BaSrNiMoO6 [F-43m]
functional: PBEsol+U
remark: doubtful: it includes the strain energy of another functional's geometry
energy of mixing from Ba2NiMoO6 and Sr2NiMoO6 in the Fm-3m structure: 5.504 meV/atom

D024 TiPt3 [P63/mmc], substitutional cadmium impurity at the platinum site (Cd_Pt) (site 1 of 2), 1 in 24
functional: r²SCAN
substitution energy: 1.25 eV

HfTaAl4 [F-43m]
functional: GGA-PBEsol
remark: doubtful: the result may have an error that comes from the set-up or the analysis
refractive index at 589 nm: 4.235
extinction coefficient at 589 nm: 3.253

anti-NiAs-type NbN
functional: r²SCAN+D3(BJ)-ATM
density of states within about 0.4 eV of the Fermi level: 0.190 states/eV per atom

K2NiF4 [I4/mmm], (001) slab, 6.5 Å film
functional: GGA-PBEsol
remark: not the ground state
net magnetic moment: 0.29 μB per atom

Ca8SnPbO10 [P4]
functional: r²SCAN
remark: doubtful: it includes the strain energy of another functional's geometry
energy of mixing from Ca4PbO5 and Ca4SnO5 in the I4 structure: 1.644 meV/atom

U2N2Te [I4/mmm]
functional: HSE
remark: doubtful
calculated band gap: 0.30 eV

Ca8Pd3Au3Zn2 [Fmm2]
functional: GGA-PBEsol
density of states within about 0.4 eV of the Fermi level: 0.497 states/eV per atom
energy of mixing from Ca4Au3Zn and Ca4Pd3Zn in the Pmm2 structure: -8.938 meV/atom

Mg3RuPd2Sn3 [P-62m], substitutional germanium impurity at the tin site (Ge_Sn), 1 in 9
functional: optB88-vdW
remark: doubtful: it includes the strain energy of another functional's geometry
substitution energy: -0.04 eV

CrRh5 [P-62m], (10-10) slab, 4.0 Å film
functional: r²SCAN
mean distance to the nearest neighbour: 2.515 Å
distance between the film's outermost nuclei: 2.501 Å
shortest distance between two atoms: 2.480 Å

In4Sn [C2/m], substitutional aluminum impurity at the tin site (Al_Sn), 1 in 6
functional: GGA-PBEsol
mean distance from the doped site to its 8 nearest neighbours: 2.900 Å
change in volume per atom: -1.519 %

LaIrPd [Imma]
functional: HSE
volume: 19.2 Å³ per atom